When CaPd2GeSi (space group I4mm) is calculated with BLYP, the electronic DOS in a window of about ±0.4 eV centered on the Fermi energy is 0.519 states/eV per atom. When a S-on-P substitution (SP) in BaGaP₂O₈ (space group C2/m) (substitution level 1/8) is calculated with r2SCAN meta-GGA (remark: doubtful: the average over energy may be far from the value at the Fermi level itself, and can even change the other way), the electronic DOS in a window of about ±0.4 eV centered on the Fermi energy is 0.589 states/eV per atom. When IrPt2Al3 (space group Fmmm) is calculated with DFT-LDA, the electronic DOS in a window of about ±0.4 eV centered on the Fermi energy is 0.228 states/eV per atom. We ran r2SCAN-L on a N$_{\mathrm{C}}^{0}$ center in Zr$_{3}$TaC$_{2}$N$_{2}$ (space group R-3m, rhombohedral) (32-atom cell) and found that its electronic DOS in a window of about ±0.4 eV centered on the Fermi energy is 0.306 states/eV per atom. We ran DFT (PBEsol) on Co$_{2}$PtNi$_{8}$ (space group C2/m, monoclinic) and found that its electronic DOS in a window of about ±0.4 eV centered on the Fermi energy is 1.294 states/eV per atom, its spin polarization near the Fermi level is -59.94 % and its largest local magnetic moment (spin contribution) is 1.778 μ_B. When an O$_{\mathrm{i}}^{0}$ center in Ti$_{5}$Si$_{3}$N (space group P6$_{3}$/mcm, hexagonal) (36-atom cell) is calculated with TM, the electronic DOS in a window of about ±0.4 eV centered on the Fermi energy is 0.502 states/eV per atom. When Ti$_{4}$Rh$_{3}$Co (space group P4/mmm, tetragonal) is calculated with r2SCAN+rVV10, the electronic DOS in a window of about ±0.4 eV centered on the Fermi energy is 0.951 states/eV per atom and the largest local magnetic moment (spin contribution) is 1.467 μ_B. We ran r2SCAN meta-GGA on a Va$_{\mathrm{Ga}}^{0}$ center (11-fold site) in Rh$_{3}$Ga$_{4}$ (space group R-3m, rhombohedral) (28-atom cell) and found that its electronic DOS in a window of about ±0.4 eV centered on the Fermi energy is 0.427 states/eV per atom. When an In$_{\mathrm{Ge}}$ center in Hf$_{2}$PdGe$_{2}$ (space group P4/mbm, tetragonal) (1 in 12) is calculated with r2SCAN meta-GGA, the electronic DOS in a window of about ±0.4 eV centered on the Fermi energy is 0.390 states/eV per atom. We ran HISS on Fe$_{3}$Pd$_{2}$ (space group P4/mmm, tetragonal) and found that its electronic DOS in a window of about ±0.4 eV centered on the Fermi energy is 0.318 states/eV per atom, its spin polarization near the Fermi level is -42.18 % and its largest local magnetic moment (spin contribution) is 3.547 μ_B. We ran DFT (PBEsol) on a neutral Si vacancy (site 8 of 11) in Ge4Si11C (space group Pm) (32-atom cell) and found that its electronic DOS in a window of about ±0.4 eV centered on the Fermi energy is 0.183 states/eV per atom. When a Va$_{\mathrm{Sn}}^{0}$ center (site 2 of 3) in Au$_{2}$Cu$_{3}$InSn$_{6}$ (space group P-3m1, trigonal) (36-atom cell) is calculated with r2SCAN meta-GGA, the electronic DOS in a window of about ±0.4 eV centered on the Fermi energy is 0.380 states/eV per atom. When an As$_{\mathrm{Se}}$ center (site 7 of 8) in Ta$_{2}$WMoSe$_{8}$ (space group P1, triclinic) (1 in 16) is calculated with optB88-vdW (remark: doubtful: the cells may differ in a second way, such as a distortion that only some of them made, so their differences needn't come from the stated change), the electronic DOS in a window of about ±0.4 eV centered on the Fermi energy is 0.516 states/eV per atom. We ran r2SCAN meta-GGA on vanadium replacing Ga in D019 Mn$_{3}$Ga (1 in 6) (remark: not the ground state; doubtful) and found that its electronic DOS in a window of about ±0.4 eV centered on the Fermi energy is 0.691 states/eV per atom, its spin polarization near the Fermi level is -45.96 %, its total spin moment per cell is 62.8 μ_B and its largest local magnetic moment (spin contribution) is 3.781 μ_B. When Ga substituting for Nb in NbS (space group P3m1) (1 in 18) is calculated with HSE06 hybrid DFT, the electronic DOS in a window of about ±0.4 eV centered on the Fermi energy is 0.493 states/eV per atom. When a neutral Sc-on-Pd antisite (site 3 of 5) in ScPd12Sn3 (space group P4/mmm) (32-atom cell) is calculated with r2SCAN-L, the electronic DOS in a window of about ±0.4 eV centered on the Fermi energy is 0.400 states/eV per atom.